Compound & Space group & Theory & Result \\
\hline
tetragonal ZrOS & P4/nmm & DD-r²SCANH with spin-orbit coupling & calculated electronic band gap 1.72 eV \\
orthorhombic Y₂ZrO₅ & Pnma, #62 & r²SCAN & formation energy from the elements -3.77 eV atom⁻¹ \\
orthorhombic Hf₃SiC & Cmcm, #63 & r²SCAN & bulk modulus B0 172 GPa \\
CdSi2O5 & Pbam & HSE & HSE06 lattice thermal conductivity in the a direction at room temperature from the phonon BTE 5.86 W m⁻¹ K⁻¹; b-axis lattice thermal conductivity at room temperature (HSE06, phonon BTE) 9.66 W m⁻¹ K⁻¹; HSE06 lattice thermal conductivity κ_lat in the c direction at room temperature from the phonon Boltzmann equation 7.12 W m⁻¹ K⁻¹; thermal-conductivity-weighted median phonon mean free path at room temperature from HSE06 BTE calculations 38.1 nm; directionally averaged lattice thermal conductivity κL of the isotopically pure crystal at room temperature from the HSE06 phonon BTE 7.68 W m⁻¹ K⁻¹; τ_4ph⁻¹/τ_tot⁻¹ for heat-carrying phonons at room temperature (HSE06, Boltzmann equation) 6.3 % \\